r2SCAN run on amorphous InGaZnO₄ with a low mass density of 5.53 g cm⁻³, O atom (bonded to 1 In and 2 Ga; 2.72 Å from the defect) at an O vacancy holding one H (charge -1; as H on metal; the missing O was bonded to 2 In and 1 Ga; nearest metals Ga at 2.0 Å, In at 2.6 Å, In at 2.9 Å, Ga at 2.9 Å and Zn at 3.3 Å) (remark: not checked against measurements; a learned potential made the glass; metals trap two of the electrons, and in HSE06 such forms are almost never as stable as charge +1; without the cell's charged background, about 0.2 eV higher per unit of positive charge; with the core hole its sign may differ) finished: initial-state O 1s core-level shift (CLS) from the mean O binding energy in the defect-free film = 0.42 eV, initial-state O 1s core-level binding energy shift relative to the same atom in the defect-free structure = 0.07 eV